formula, space group, case, method, result, measured
Mn2Zr, P6_3/mmc, -, r2SCAN, density ρ 6.68 g/cm3; formation energy with respect to competing phases -69 meV per atom; atomisation energy per atom 4.21 eV atom⁻¹; density of states at the Fermi level 0.49 per eV per atom, -
Rh3Ni2Hf3B, P-62m, -, r2SCAN, magnetization M 0.00 μB per atom, -
Hg4SiSe6, Cc, -, r²SCAN+rVV10, theoretical VBM–CBM gap 0.33 eV, -
wolframite-type MnMoO4, P2/c, neutral O vacancy, r2SCAN, vacancy-induced change in total magnetic moment 0.01 μ_B, -
AuSeO3Br, P-1, -, r²SCAN+rVV10, formation enthalpy -0.49 eV atom⁻¹, -
ZrSeS, P2_1/m, -, DD-r²SCANH with spin-orbit coupling, theoretical VBM–CBM gap 1.32 eV, "ZrSeS (P-3m1): band gap 1.46 eV (single crystal, n-type, approximate)"
LiSiF5, C2/c, -, G₀W₀@r²SCAN, theoretical minimum direct band gap (G0W0+SOC) 13.56 eV; theoretical difference between the direct and fundamental band gaps (G0W0+SOC) 0.00 eV, -
Hg3Mg8PbS12, P1, (1-34) face, r2SCAN, γ_surf 0.48 J m⁻², -
Rh3SrGe2, P6/mmm, (20-21) face, r²SCAN+rVV10, γ_surf 1.66 J m⁻², -
PaSr3O6, R-3, neutral vacant O site (Va_O), r2SCAN, vacancy-induced change in total magnetic moment -2.06 μ_B, -
LuNaS2, R-3m, -, an optimally tuned hybrid (PBE-based), optimally tuned α_SR 34.8 %; spatial spread of the Wannier orbital on which the hybrid functional is tuned 2.17 Å², -
Ba5Pt3, C2/m, (110) surface, RPBE, adsorption energy of atomic hydrogen at the GGA-RPBE level -0.169 eV; E_ads of CO (RPBE) -0.97 eV; RPBE ΔΔE_ads (H − CO) 0.80 eV, -